Simulation summary

Calculations on Ir1 Mn1 Si1 in Pnma with DFT-r2SCAN yield an enthalpy of formation of -0.71 eV atom⁻¹. With DFT-r2SCAN, we obtain for C3 Sr2 in I-43d an enthalpy of formation of -0.10 eV atom⁻¹. With DFT-r2SCAN, we obtain for C14 Ti2Ni3Si an enthalpy of formation of -0.64 eV atom⁻¹. Calculations on Hf2 N1 in I41/amd with DFT-r2SCAN yield an enthalpy of formation of -1.32 eV atom⁻¹. Calculations on Ge2 Hf1 O6 in C2/c with r²SCAN+rVV10 yield an enthalpy of formation of -2.46 eV atom⁻¹. With DFT-r2SCAN, we obtain for TiV3Pt8 in Amm2 an enthalpy of formation of -0.66 eV atom⁻¹. Calculations on Ag2 K1 Pa1 Te4 in C2/m with DFT-r2SCAN yield an enthalpy of formation of -0.81 eV atom⁻¹. Calculations on HfGa in Pnma with DFT-r2SCAN yield an enthalpy of formation of -0.60 eV atom⁻¹. With DFT-r2SCAN, we obtain for K2 O2 in Cmce an enthalpy of formation of -1.19 eV atom⁻¹. Experimentally, it has a formation enthalpy of -494.1 kJ/mol (298.15 K). Calculations on ScNi2Al in Fm-3m with DFT-r2SCAN yield an enthalpy of formation of -0.62 eV atom⁻¹. With r²SCAN+rVV10, we obtain for Ca4GeSi in Pmc21 an enthalpy of formation of -0.64 eV atom⁻¹. Calculations on Fe3 Zr1 in R-3m with DFT-r2SCAN yield an enthalpy of formation of -0.14 eV atom⁻¹. With r²SCAN+D4, we obtain for H4 O4 Si3 in P21 an enthalpy of formation of -1.63 eV atom⁻¹. With vdW-DF-cx, we obtain for As3 Se2 in R-3m an enthalpy of formation of -0.04 eV atom⁻¹. Calculations on cubic antiperovskite Sr3BiN with r²SCAN+rVV10 yield an enthalpy of formation of -1.11 eV atom⁻¹. With r²SCAN+rVV10, we obtain for rhombohedral C60 polymer (C) an enthalpy of formation of 0.44 eV atom⁻¹. Experimentally, C (diamond, Fd-3m) has a formation enthalpy of 1.895 kJ/mol (298 K).